Formula & Space group & Case & Theory & Remark & Result \\
\hline
hexagonal Cu₂Hf₃Zn₃ & P-62m & neutral Vac_Cu, 24-atom supercell & hybrid DFT (HSE06) & - & D(E) averaged from about 0.4 eV below to about 0.4 eV above E_F 0.641 states/eV per atom \\
orthorhombic CSSeY₄ & Imma & - & PET-OMAD-S (machine-learned potential) & - & V/N 23.2 Å^3/atom \\
MnFeZrSi2 & I-4m2 & Ti substituting for Zr, 1 in 5 & r²SCAN+rVV10 & doubtful: it includes the strain energy of another functional's geometry & substitution energy E_sub 0.99 eV \\
monoclinic ordered CdSe₀.₇₅Te₀.₂₅ & Pm & - & CAM-B3LYP+SOC & - & computed maximum bandgap in the neighbourhood of the Fermi energy 3.351 eV; computed energy gap between occupied and unoccupied states 3.351 eV \\